Simulation summary

When the gas-phase conversion of Ta(CH3)3ClF to Ta(CH3)3F2 via protonolysis by HF with release of HCl is calculated with transition-state theory with Eckart tunneling on CCSD(T)//ωB97X-D3(BJ) (remark: the same calculation in ωB97M-V missed its lab check on rates; its basis overbinds saddles with such heavy atoms, so the barrier is probably too low), the log10(k∞/cm³ molecule⁻¹ s⁻¹) at 100 °C is -17.7, the log10(k∞/cm³ molecule⁻¹ s⁻¹) at 200 °C is -16.8, the log10(k∞/cm³ molecule⁻¹ s⁻¹) at 300 °C is -16.2 and the log10(k∞/cm³ molecule⁻¹ s⁻¹) at 400 °C is -15.7.
When the vapor-phase conversion of WH2Br3 and AlH3 into WH3Br2 and AlH2Br by exchange of ligands is calculated with transition-state theory with Eckart tunneling on PBE0-D3(BJ)//ωB97X-D3(BJ) (remark: not checked against measurements; in ωB97M-V at 300 °C it's limited by collisions, so only an upper bound; overstated, as the saddle lies below the reactants; the pair may be trapped as a complex; strong spin-orbit coupling is left out), the log10(k∞/cm³ molecule⁻¹ s⁻¹) at 100 °C is -9.4, the log10(k∞/cm³ molecule⁻¹ s⁻¹) at 200 °C is -9.3, the log10(k∞/cm³ molecule⁻¹ s⁻¹) at 300 °C is -9.3 and the log10(k∞/cm³ molecule⁻¹ s⁻¹) at 400 °C is -9.3.
When the gas-phase ligand exchange Hf(N(CH3)2)3Cp + BH3 → HfH(N(CH3)2)2Cp + BH2N(CH3)2 is calculated with transition-state theory with Eckart tunneling on PBE0-D3(BJ)//ωB97X-D3(BJ) (remark: not checked against measurements; in ωB97M-V at 300 °C it's limited by collisions, so only an upper bound; overstated, as the saddle lies below the reactants), the log10(k∞/cm³ molecule⁻¹ s⁻¹) at 100 °C is -9.2, the log10(k∞/cm³ molecule⁻¹ s⁻¹) at 200 °C is -9.2, the log10(k∞/cm³ molecule⁻¹ s⁻¹) at 300 °C is -9.1 and the log10(k∞/cm³ molecule⁻¹ s⁻¹) at 400 °C is -9.1.
We ran transition-state theory with Eckart tunneling on PW6B95-D3(BJ)//ωB97X-D3(BJ) on the vapor-phase conversion of BBr3 and AlI3 into BBr2I and AlBrI2 by exchange of ligands (remark: not checked against measurements; overstated, as the saddle lies below the reactants) and found that its log10(k∞/cm³ molecule⁻¹ s⁻¹) at 100 °C is -12.6, its log10(k∞/cm³ molecule⁻¹ s⁻¹) at 200 °C is -13.3, its log10(k∞/cm³ molecule⁻¹ s⁻¹) at 300 °C is -13.7 and its log10(k∞/cm³ molecule⁻¹ s⁻¹) at 400 °C is -14.0.
When the gas-phase abstraction W((CH3)3CN)2(N(CH3)2)2 + H → W(CH3C(CH2)(CH3)N)((CH3)3CN)(N(CH3)2)2 + H2 is calculated with transition-state theory with Eckart tunneling on r2SCAN-D4//ωB97X-D3(BJ) (remark: not checked against measurements), the log10(k∞/cm³ molecule⁻¹ s⁻¹) at 100 °C is -11.6, the log10(k∞/cm³ molecule⁻¹ s⁻¹) at 200 °C is -11.3, the log10(k∞/cm³ molecule⁻¹ s⁻¹) at 300 °C is -11.0 and the log10(k∞/cm³ molecule⁻¹ s⁻¹) at 400 °C is -10.8.
We ran transition-state theory with Eckart tunneling on PBE0-D3(BJ)//ωB97X-D3(BJ) on the gas-phase conversion of In(CH3O)2(CH3) to In(CH3O)3 via protonolysis by CH3OH with release of CH4 (remark: the same calculation in ωB97M-V missed its lab check on rates) and found that its log10(k∞/cm³ molecule⁻¹ s⁻¹) at 100 °C is -23.5, its log10(k∞/cm³ molecule⁻¹ s⁻¹) at 200 °C is -21.8, its log10(k∞/cm³ molecule⁻¹ s⁻¹) at 300 °C is -20.5 and its log10(k∞/cm³ molecule⁻¹ s⁻¹) at 400 °C is -19.6.
We ran transition-state theory with Eckart tunneling on PW6B95-D3(BJ)//ωB97X-D3(BJ) on the gas-phase protolysis Ir(CH2CHCHCH2)Cp + CH3OH → Ir(CH2CHCHCH2)(CH3O) + CpH (remark: the same calculation in ωB97M-V missed its lab check on rates) and found that its log10(k∞/cm³ molecule⁻¹ s⁻¹) at 100 °C is -35.5, its log10(k∞/cm³ molecule⁻¹ s⁻¹) at 200 °C is -31.0, its log10(k∞/cm³ molecule⁻¹ s⁻¹) at 300 °C is -28.0 and its log10(k∞/cm³ molecule⁻¹ s⁻¹) at 400 °C is -25.9.
When the gas-phase metathesis reaction between V(N(CH3)2)4 and SiH2Cl2 yielding V(N(CH3)2)3Cl plus SiH2ClN(CH3)2 is calculated with transition-state theory with Eckart tunneling on PBE0-D3(BJ)//ωB97X-D3(BJ) (remark: not checked against measurements; part of the path wasn't followed, so the barrier may be higher), the log10(k∞/cm³ molecule⁻¹ s⁻¹) at 100 °C is -20.0, the log10(k∞/cm³ molecule⁻¹ s⁻¹) at 200 °C is -19.2, the log10(k∞/cm³ molecule⁻¹ s⁻¹) at 300 °C is -18.6 and the log10(k∞/cm³ molecule⁻¹ s⁻¹) at 400 °C is -18.2.
When the gas-phase abstraction Cu(P(CH3)3)Cp + CH3 → Cu(P(CH2)(CH3)2)Cp + CH4 is calculated with transition-state theory with Eckart tunneling on PW6B95-D3(BJ)//ωB97X-D3(BJ) (remark: not checked against measurements), the log10(k∞/cm³ molecule⁻¹ s⁻¹) at 100 °C is -18.0, the log10(k∞/cm³ molecule⁻¹ s⁻¹) at 200 °C is -17.2, the log10(k∞/cm³ molecule⁻¹ s⁻¹) at 300 °C is -16.5 and the log10(k∞/cm³ molecule⁻¹ s⁻¹) at 400 °C is -16.0.
When Al(CH3CH(CH3)O)(CH3)2(g) + CH3CH2OH(g) → Al(CH3CH(CH3)O)(CH3CH2O)(CH3)(g) + CH4(g) is calculated with transition-state theory with Eckart tunneling on r2SCAN-D4//ωB97X-D3(BJ) (remark: the same calculation in ωB97M-V missed its lab check on rates; overstated, as the saddle lies below the reactants), the log10(k∞/cm³ molecule⁻¹ s⁻¹) at 100 °C is -11.7, the log10(k∞/cm³ molecule⁻¹ s⁻¹) at 200 °C is -12.6, the log10(k∞/cm³ molecule⁻¹ s⁻¹) at 300 °C is -13.2 and the log10(k∞/cm³ molecule⁻¹ s⁻¹) at 400 °C is -13.6.
We ran transition-state theory with Eckart tunneling on PBE0-D3(BJ)//ωB97X-D3(BJ) on the gas-phase abstraction RhH(CO)4 + CF3 → Rh(CO)4 + CHF3 (remark: not checked against measurements; overstated, as the saddle lies below the reactants) and found that its log10(k∞/cm³ molecule⁻¹ s⁻¹) at 100 °C is -13.3, its log10(k∞/cm³ molecule⁻¹ s⁻¹) at 200 °C is -13.4, its log10(k∞/cm³ molecule⁻¹ s⁻¹) at 300 °C is -13.6 and its log10(k∞/cm³ molecule⁻¹ s⁻¹) at 400 °C is -13.6.
When the protonolysis reaction SnCl4 + HN(CH3)2 → Sn(N(CH3)2)Cl3 + HCl in the gas phase is calculated with transition-state theory with Eckart tunneling on PW6B95-D3(BJ)//ωB97X-D3(BJ) (remark: the same calculation in ωB97M-V missed its lab check on rates), the log10(k∞/cm³ molecule⁻¹ s⁻¹) at 100 °C is -20.5, the log10(k∞/cm³ molecule⁻¹ s⁻¹) at 200 °C is -19.2, the log10(k∞/cm³ molecule⁻¹ s⁻¹) at 300 °C is -18.4 and the log10(k∞/cm³ molecule⁻¹ s⁻¹) at 400 °C is -17.8.